Computed values

compound	symmetry	case	theory	remark	result
aqueous cleavage of the B-O bond of B(OH)2-OSi(OH)3 (a cluster model of borosilicate glass) by HF with H3PO4	-	reactants plus 3 explicit H2O, preformed etchant complex conc. 1 M, associative mechanism	ωB97M-V/SMD//B3LYP-D4	this method missed its lab check	ΔEel(separated reactants → reactant complex) -44.3 kJ/mol; electronic energy of the first transition state (B-F bond formation) relative to the separated reactants -28.0 kJ/mol; ΔE_elec of the first intermediate (adduct) vs. separated reactants -50.7 kJ/mol; ΔE_elec of the H-transfer transition state TS2 vs. separated reactants -36.5 kJ/mol; electronic energy of the addition intermediate Int2 relative to the separated-reactant asymptote -42.8 kJ/mol; electronic energy of the third transition state (B–O bond breaking) with respect to the separated reactants -30.5 kJ/mol
alpha-quartz SiO2	P3221	Sn on Si's site, with the pure elements as reservoirs	rev-vdW-DF2 with HSE06 band edges	not converged with the cell's size; not checked against measurements	defect formation energy E^f for a mid-gap Fermi level 4.77 eV; preferred defect charge q with the electron chemical potential at mid-gap 0.00 e
Ru2Si	No. 62	Ru-rich by 0.2 at.%	RPBE + transition-state theory with r2SCAN vibrations	the same calculation in r2SCAN missed its lab check on diffusion in compounds; a lower path may exist	Ea(Df.u., ∥ b, 300 °C) for net transport of whole formula units, non-tracer 3.33 eV; common logarithm of the b-axis net-transport diffusivity (not the tracer value) of whole formula units in cm²/s at 100 °C -46.0; common logarithm of the b-axis net-transport diffusivity (not the tracer value) of whole formula units in cm²/s at 300 °C -30.3; common logarithm of the b-axis net-transport diffusivity (not the tracer value) of whole formula units in cm²/s at 400 °C -26.0
amorphous In-Ga-Zn-O (In:Ga:Zn = 4:2:3)	-	Zn atom (bonded to 5 O; 3.90 Å from the defect) at interstitial H (charge -1; as H on metal; nearest metals Zn at 1.7 Å, Zn at 1.8 Å, In at 2.4 Å, In at 3.2 Å and Ga at 3.2 Å)	LAK on r2SCAN geometries	such values missed their lab check; a learned potential made the glass; usually not the lowest form at this charge; includes a lasting rearrangement of the glass	⁶⁷Zn quadrupole coupling constant (C_Q) 36.8 MHz
hydroxylated monoclinic ZrO2(-111), with 4.5 bridging OH per nm²	-	reaction O-H* + MoCl5 → O-MoCl4* + HCl at a full inhibitor layer of acetylacetone (enol) (bound by Hacac + OH* → C5H7O2* + H2O; 3.0 per nm²), 1.33 nm² cell, gas at 10 Pa	transition-state theory on optB88-vdW//r2SCAN+rVV10	not checked against measurements; an unconfirmed saddle; the adsorbed precursor is ionized, so this holds only at about one per cell; with estimated vibrations	base-10 logarithm of the per-site net rate in s⁻¹ at 250 °C, assuming no competing reactions -13.6; base-10 logarithm of the per-site net rate in s⁻¹ at 400 °C, assuming no competing reactions -10.7; base-10 logarithm of the per-site net rate in s⁻¹ at 550 °C, assuming no competing reactions -8.8
MoO2I* dissociation to MoOI* + O* on O/Mo(110) with an initial coverage of 6.2 O atoms/nm²	-	supercell area of 1.12 nm²	optB88-vdW//rev-vdW-DF2	this method puts whole depositions too far uphill; the layer rearranges into a higher form than its reference, and a lower one may exist	reaction energy for separately adsorbed reactants and products -0.65 eV
O vacancy in the vicinity of the a-InGaZnO4/a-HfO2 interface	-	layer: amorphous InGaZnO4, distance from interface 2: 6.5 Å, bonded atoms: 1 Ga + 1 In + 1 Zn, Fermi level: VBM of a-InGaZnO4, reference: O2 molecules	DFT-r2SCAN	one site in one model; a nearby site is lower; a lower state of another sort isn't counted; a lower structure may be missing; not checked against measurements	E_form(q = +2) 1.74 eV
surface reaction RhF2_ads → RhF_ads + F_ads on RhAl(110), Al/Rh termination	-	-	rev-vdW-DF2	further bonds break past the saddle	breaking Rh-F bond distance at the TS 2.41 Å; TS imaginary mode frequency with a frozen slab (absolute value) 59 cm^-1; Bader charge on the adsorbate in the transition state (net) -1.84 e; ZPE difference between transition state and initial state -0.04 eV
interstitial O in amorphous In-Zn oxide (In:Zn = 5:1)	-	at a site where it rests at charge 0 as a peroxide ion, with O bonded to In at 2.19 Å, In at 2.26 Å, In at 2.37 Å, and O bonded to In at 2.18 Å, Zn at 2.20 Å, In at 2.23 Å	DD-PBE0	a learned potential made the glass; not checked against measurements, and a related check on crystals missed; a single hole may be bound too weakly; one site in one model; a lower form of another sort isn't counted	transition level ε(0/−1) measured down from the CBM 0.38 eV; transition level ε(−1/−2) measured down from the CBM 1.22 eV; transition level ε(0/−1) measured from the VBM 2.14 eV; transition level ε(−1/−2) measured from the VBM 1.31 eV
hexagonal GaN	-	As replacing Ga, ground-state structure at each charge state q	DD-r2SCAN	not checked against measurements	lowest eigenvalue of the elastic dipole tensor in charge state 0 (positive for lattice expansion) 3.3 eV; intermediate eigenvalue of the elastic dipole tensor in charge state 0 (positive for lattice expansion) 3.3 eV; elastic dipole tensor, max. principal value (q = 0, > 0 for expansion) 16.0 eV
β-Si3N4(0001) with NH2 and NH coverages of 6.0 and 6.0 nm⁻²	-	band of the antisymmetric N-H stretch of hydrogen-bonded NH2 bonded to Si (one mode per cell) at the reacting site after the step N-H* + MoCl5 → N-MoCl4* + HCl, 1.5 nm² surface cell	r2SCAN+rVV10	the product may have lower forms	mean bond distance of the stretching bonds 1.013 Å; Cartesian interatomic force constant along the bond 40.9 eV/Å²; hydrogen-bond length from H to Cl or N 2.27 Å
Si2N2O glass	-	reaction Si-O + HCl → Si-Cl + H-O of one molecule with one Si-O bond, transition structure for one 1.6 Å bond taken as typical, between an attacked Si with 3 O and 1 N nearest neighbours and a leaving O with 2 Si at 145° to the bond	r2SCAN+rVV10	a learned potential made the glass; other bonds change too; the attacked bond doesn't fully break	attacked-Si Bader charge 3.22 e; partial charge (Bader) on the leaving O -1.50 e; net atomic charge of the molecule's Cl from Bader analysis -0.77 e; partial charge (Bader) on the transferred H 0.61 e
polar dissociation of an isolated InF2I molecule to InF2⁺ and I⁻ by electron impact	-	-	ωB97M-V//ωB97X-D3(BJ)	not checked against measurements	thermodynamic threshold energy at 0 K 8.59 eV
splitting of a free CHClBrI molecule into neutral CHBrI and Cl fragments	-	-	CCSD(T)//ωB97X-D3(BJ)	not checked against measurements	dissociation energy at 0 K 3.11 eV
gas-phase reaction between TiF4 and atomic H yielding TiF3 and HF by abstraction	-	-	transition-state theory with Eckart tunneling on PBE0-D3(BJ)//ωB97X-D3(BJ)	not checked against measurements	log10 of the high-pressure-limit rate constant (cm³ molecule⁻¹ s⁻¹) at 100 °C -20.3; log10 of the high-pressure-limit rate constant (cm³ molecule⁻¹ s⁻¹) at 200 °C -18.1; log10 of the high-pressure-limit rate constant (cm³ molecule⁻¹ s⁻¹) at 300 °C -16.7; log10 of the high-pressure-limit rate constant (cm³ molecule⁻¹ s⁻¹) at 400 °C -15.7
WN	Pm-3m	interstitial F, most stable site, F takes a site of N and pushes that atom out, F next to 4 W and 1 N, host N displaced off the lattice sites, F taken from HF with release of H2	RPBE on rescaled r2SCAN geometries	not checked against measurements; the lowest interstitial has a host atom off its site, which may take a high barrier to reach; in the undisturbed crystal it would dissolve less, bind to vacancies much more strongly and perhaps move faster	energy of solution ΔE_sol (ZPE not included) 2.36 eV; impurity solution energy after r2SCAN zero-point correction 2.31 eV
Te-substituted anatase TiO2 (4 Te on Ti sites per 8 formula units)	-	single SQS, zero stress, space group P1, ideal anatase axes with a ≤ b	DFT-PBEsol	not checked against measurements; the anatase cell is partly reconstructed; functionals give different forms of the anatase cell; includes local shifts around the defects	mean Ti polar displacement along the a axis 0.321 Å; average polar shift of Ti in the b direction 0.072 Å; mean Ti polar displacement ⟨uc⟩ 0.239 Å
removal of a neutral CO fragment from RuI(CO)3⁺ in vacuum to leave RuI(CO)2⁺	-	-	ωB97M-V//ωB97X-D3(BJ)	not checked against measurements	ΔE of dissociation at 0 K 1.68 eV
decomposition of the PH adsorbate to H and P adatoms on iridium (111)	-	-	rev-vdW-DF2	this method missed its lab check; the saddle is mainly another motion than the bond's breaking	activation barrier relative to the adsorbed reactant 0.40 eV
Pca2₁ HfO2 with 6.25% Bi on cation sites, compensated by vacancies on 1.56% of O sites	-	fully relaxed Hf30Bi2O63 supercell, one special quasi-random structure	r2SCAN+rVV10	-	mean Born dynamical charge of Bi 4.59 e; mean Born dynamical charge of Hf 5.21 e; mean Born dynamical charge of O -2.63 e
a-In-Zn-O (cation ratio In:Zn = 1:1)	-	Zn atom (bonded to 4 O at 1.96 to 2.27 Å), quenched sample no. 3, free of defects	r2SCAN with semicore states	such values missed their lab check; a learned potential made the glass; the sign means little, as η is near 1	⁶⁷Zn quadrupole coupling constant (C_Q) -21.4 MHz
clean Co(0001)	-	reaction Hf(NMe2)4 → Hf(NMe2)3* + NMe2* (Hf(NMe2)4 = tetrakis(dimethylamido)hafnium) at a full inhibitor layer of aniline (bound by aniline → C6H6N* + ½ H2; 2.0 per nm²), surface cell area 1.47 nm²	optB88-vdW//r2SCAN+rVV10	not checked against measurements; the inhibitors move aside, over an unknown barrier	transition-state energy relative to the separated reactants -0.18 eV; activation barrier from the adsorbed state 1.11 eV; adsorbed-product state energy with respect to the isolated reactants -0.86 eV
amorphous In-Ga-Zn-O (In:Ga:Zn = 5:1:6)	-	O atom (bonded to 4 In at 2.15 to 2.23 Å), quenched sample no. 2, free of defects	LAK on r2SCAN geometries	such values missed their lab check; a learned potential made the glass; the sign means little, as η is near 1	¹⁷O quadrupolar coupling constant C_Q 1.26 MHz
clean Ru(0001)	-	full inhibitor layer of pyridine (bound by pyridine → pyridine*), inhibitor coverage 2.5 nm⁻² (molecules), 1.57 nm² cell	r2SCAN+rVV10	this method missed its lab check on layers' densities and losses	layer-averaged reaction energy per molecule -2.47 eV; reaction energy for re-adsorption of the most weakly bound molecule -2.11 eV
the gas-phase reaction BMe3 + HF → BMe2F + CH4	-	-	CCSD(T)//PBE0-D3(BJ)	-	ΔrH(298 K) -148.9 kJ/mol
a-HfO2 surface, no adsorbates	-	ligand transfer O* + PCl3 → O-PCl2* + Cl*, which hands Cl to a top Hf atom (originally bonded to 5 O), 1.19 nm² supercell	r2SCAN+rVV10	not checked against measurements; a lower path may exist; no saddle was found; one patch of a glass that a learned potential made	transition-state energy relative to the initial state of the path 0.00 eV
cleavage of the In–P bond by aqueous OH⁻ in the InCl2(H2O)-PH2 cluster model of InP	-	3 additional explicit water molecules, 1 M etchant, hydrolysis	ωB97M-V/SMD//B3LYP-D4	this method missed its lab check; includes the metal's uptake of water; the metal may hold too few waters	G_rel of the reactant complex (RC) at 25 °C, with the infinitely separated reactants set to zero -40.3 kJ/mol; Gibbs energy of the first transition state relative to the separated reactants (3 H transfers, 25 °C) 61.3 kJ/mol; free energy of the intermediate with respect to the isolated reactants at 25 °C (bond unbroken, no new group on the metal center except water) -8.7 kJ/mol; free energy of the second transition state (In–P bond breaking) relative to the isolated reactants at 25 °C -3.6 kJ/mol; G_rel of the product complex (25 °C, reference: infinitely separated reactants) -10.5 kJ/mol
gas-phase proton-transfer reaction NbI5 + HCl → NbClI4 + HI	-	-	r2SCAN-D4//ωB97X-D3(BJ)	the same calculation in ωB97M-V missed its lab check on transition metals' reaction enthalpies	reaction enthalpy ΔHr (298 K) -13.4 kJ/mol
wurtzite AlN	No. 186	Zr replacing Al, direction-averaged, q = +1, n_def = 1e20 cm⁻³, carrier-phonon scattering not included	HSE06 (partly with r2SCAN force constants) + T-matrix and Boltzmann transport	the same calculation in r2SCAN missed its lab check on dopants that give free carriers; the defect's scattering is probably a little low	phononic thermal conductivity kph at 200 K 196 W m-1 K-1; phononic thermal conductivity kph at 400 K 110 W m-1 K-1; phononic thermal conductivity kph at 600 K 78.6 W m-1 K-1
a 6-atom W cluster on TiN(111), with a full layer of O in the places of the next N	-	lowest form found, unreacted with the surface	DFT-PBEsol	the same calculation in r2SCAN+rVV10 missed its lab check; rests on an intact structure that is metastable against reacting with the surface; an idealized termination	reaction energy for dissociation into adsorbed fragments of 4 and 2 atoms 4.41 eV; reaction energy for dissociation into adsorbed fragments of 3 and 3 atoms 4.14 eV
3C-SiC	-	Cl replacing C, 3C polytype, charge +2, spin 1/2, about Td symmetry, nucleus: C with 4 Si at 1.82 to 1.92 Å, 1.82 Å from the atom with the most spin, mean of 12 alike	DD-PBE0 on HSE06 geometries	the cell is far too small for this state	A_iso(¹³C) 3.65 MHz; b(¹³C) (where A∥ = a + 2b) -0.23 MHz; net spin within the atom's Voronoi cell 0.003 electrons
SiO2 film on (11-20)-oriented 4H-SiC	-	O atom (bonded to 2 Si at 1.61 Å with an angle of 126°; 5.4 Å into the amorphous SiO2 from the interface) in a stack	PBEsol ΔSCF on HSE06 geometries	atoms' shifts narrowly missed their lab check; one small model of the interface	O 1s chemical shift from the average binding energy in the bulk-like region of the amorphous SiO2 0.00 eV; O 1s BE shift due to initial-state effects, relative to the average BE inside the a-SiO2 layer -0.02 eV; core-hole screening contribution to the O 1s shift with respect to the average line in the interior of the amorphous SiO2 0.02 eV